LiAuBi (F-43m, cubic)
functional: r2SCAN
width of the transparency window above the lowest plasmon: 0.01 eV
energy width of the hyperbolic regime: 0.00 eV
chroma √(a*² + b*²): 17
CIELAB L*: 71
a* (+ red, − green): 2
CIE b*: 17

MgGeAs (Cmcm, orthorhombic)
functional: r2SCAN
width of the transparency window above the lowest plasmon: 0.00 eV
energy width of the hyperbolic regime: 1.22 eV
chroma √(a*² + b*²): 7
CIELAB L*: 58
a* (+ red, − green): 5
CIE b*: -5

KTlCl (Cmcm)
functional: r2SCAN+rVV10
width of the transparency window above the lowest plasmon: 0.14 eV
energy width of the hyperbolic regime: 2.30 eV
chroma √(a*² + b*²): 14
CIELAB L*: 76
a* (+ red, − green): 4
CIE b*: 14

copper(II) sulfide (P-6m2, hexagonal)
functional: r2SCAN
width of the transparency window above the lowest plasmon: 0.47 eV
energy width of the hyperbolic regime: 0.90 eV
chroma √(a*² + b*²): 17
CIELAB L*: 52
a* (+ red, − green): -4
CIE b*: -16